Calculated properties

formula; symmetry; theory; net magnetic moment [μB/atom]
LaZnH; P4/mmm, #123; DFT (r2SCAN); 0.00
Sr3PtN2; Pnma, #62; DFT (r2SCAN); 0.00
Ba4CuO5; Cmcm; r2SCAN+rVV10; 0.00
CsIrF4; P4/mbm; r2SCAN+rVV10; 0.00